crystal	space group	system	theory	remark	result
Rb₃Cl₂Br	No. 164	-	r²SCAN	without LO-TO splitting	top optical phonon 149 cm-1
ZnCdAt4	P2221	+5.4% shear strain between [010] and [001]	optB86b-vdW	-	calculated band gap 1.7 eV
Sc₂C₃N₆	No. 12	-	PET-OMAD-S (machine-learned potential)	-	bulk modulus 120 GPa
IrSiTe	No. 14	-	HSE06	-	calculated band gap 1.6 eV